crystal & space group & case & functional & remark & result \\
\hline
TaPt2Pd & Pmmn & -0.8% biaxial strain in the (001) plane & SevenNet-l3i5 (machine-learned potential) & - & E_strained − E_unstrained 1.877 meV per atom; mean biaxial stress (tension positive) -2.402 GPa \\
Al3NO7 & R3m & - & rSCAN & doubtful & reciprocal of the direction-averaged inverse hole effective mass 3.327 mₑ \\